First-principles data

Calculations on the band of the scissor of CH2 bonded to two C (one mode per cell) at the reacting site after the step O-H* + Ru(EtCp)(dmpd) → O-Ru(EtCp)* + Hdmpd (dmpd = 2,4-dimethylpentadienyl) on OH-terminated α-cristobalite SiO$_{2}$(101) with 4.9 single Si-OH groups per nm² (cell area 1.6 nm²) with r²SCAN+rVV10 (remark: the product may have lower forms) yield a relative weight of the specified vibration in the band of 73 %.